Calculations on a surface Mg atom (bonded to 5 O, and to O of the adsorbate; 0.1 Å above the adsorbate-free surface's top heavy atom; one of 2 alike) beside reacted hexafluoroacetylacetone (enol) (split into C5HF6O2 (on Mg) and H (on O)) on bare, unpassivated (100) MgO (adsorbate coverage of 0.71 per nm²) with r2SCAN+rVV10 (remark: other products may be lower) yield a shortest bond length Mg-O of 2.02 Å, a longest bond length Mg-O of 2.20 Å and a bond length Mg-O (to the adsorbate) of 2.24 Å.